* ordinary near-interface As–As bond in Al2O3/GaAs(001) (As-terminated substrate), 1.5 Å into the GaAs from interface 2, the lower As-terminated (001) face of GaAs against Al2O3, at a site bonded to 1 Al + 1 As + 2 Ga: HSE06 (remark: one site in one model; shallow levels aren't counted; a lower state of another sort isn't counted) sole stable charge state within the GaAs band gap 0.00 e